Computed values

crystal & case & functional & remark & ³³S quadrupolar coupling constant CQ [MHz] & atomic spin population (Voronoi partitioning) [electrons] \\
\hline
baddeleyite-type HfO₂ & S-S pair (S_O–S_O), charge +1, spin 1/2, on the O site with 3 Hf at a mean 2.08 Å and the O site with 3 Hf at a mean 2.08 Å, about C1 symmetry, nucleus: S with 3 Hf at 2.42 to 2.60 Å, 1 S at 2.54 Å and 4 O at 2.60 to 2.78 Å, part of the defect and with the most spin & r2SCAN on HSE06 geometries & this charge is never the stable one & -23.8 & 0.460 \\